Computed values

When TiIrRh2 in P4/mmm is calculated with DFT (r2SCAN), the volume per atom is 14.1 Å^3/atom.
We ran DFT (PBEsol) on Co2Ge7Ni6SiY4 in I-42m, no. 121 and found that its volume per atom is 15.3 Å^3/atom.
We ran DFT (PBEsol) on Au3PdSn6 in P2_1/c, no. 14 and found that its volume per atom is 22.5 Å^3/atom.
When PdZn8 in I4/mmm, no. 139 is calculated with DFT (r2SCAN), the volume per atom is 13.9 Å^3/atom.